Simulation summary

* La3Y2Sn3 (P6_3/mcm), neutral antisite La on the Y sublattice, 32 atoms per supercell, pure elements as reference: HSE06 (remark: doubtful: it includes the strain energy of another functional's geometry) E_f 0.1 eV